| Crystal | Space group | Case | Theory | Remark | Result |
|---|---|---|---|---|---|
| BaSrCuO₂Se | I4/mmm, tetragonal | - | SevenNet-0 (machine-learned potential) | - | speed of sound (shear waves, polycrystal) 2.339 km s⁻¹; elastic Debye temperature θD 287.4 K |
| Cs2TiBr5I | I4mm | +1% biaxial strain in the (110) plane | LDA | - | cell volume per atom 32.5 Å³ per atom |
| Zr₂Ti₃VO₂ | Imm2, orthorhombic | - | HSE12s | - | average DOS within approximately ±0.2 eV of the Fermi level 0.471 states/eV per atom |
| InGa2P3 | I-4m2 | at 4 GPa | GAM | - | lowest q = 0 optical phonon frequency ν_opt (minus sign if imaginary) 68.67 cm^-1 |
| L12 TaRh₃ | - | - | r2SCAN | - | average DOS within approximately ±0.2 eV of the Fermi level 0.492 states/eV per atom; average band velocity magnitude at EF 5.594 10⁵ m/s; Drude plasma energy ħω_p averaged over directions 5.652 eV; ρ0λ averaged over transport directions 9.998 10⁻¹⁶ Ω m² |
| Sn₄Se₅ | I4/m, tetragonal | - | PBEsol | - | bulk modulus K 46 GPa |
| SnSi₂O₆ | Ima2, orthorhombic | - | PBEsol | without LO-TO splitting | highest optical phonon frequency at Γ 1142 cm^-1 |
| K₃Ta₂BiO₉ | P-3m1, trigonal | +1.5% (0001) biaxial strain | HISS | without LO-TO splitting | highest optical phonon frequency at Γ 903 cm^-1 |
| Ca₅VO₆ | C2/m, monoclinic | uniaxially strained by +2% along [010], zero transverse strain | vdW-DF-C09 | not the ground state | magnetic moment 0.25 μ_B/atom |
| HfTiBS | R3m, rhombohedral | - | r2SCAN | - | cell volume per atom 14.6 Å³ per atom |
| Ca4SSe2Te | P-4m2 | - | PBEsol | doubtful | hole effective mass (harmonic mean over directions) 1.648 m_e |
| NaHfZrN₃ | C2/m, monoclinic | - | optB88-vdW | doubtful | hole effective mass (harmonic mean over directions) 0.478 m_e |